Crystal; System; Method; Remark; Isotropic hyperfine constant a(²⁹Si) [MHz]; Anisotropic HF interaction constant b for ²⁹Si (defined by A∥ = a + 2b) [MHz]
elemental silicon; Hᵢ-Feᵢ, charge 0, spin 3/2, about Cs symmetry, nucleus: Si with 4 Si at 2.36 to 2.39 Å, 2.94 Å from the atom with the most spin; HSE; the isotropic part lacks core polarization; -10.5; -0.76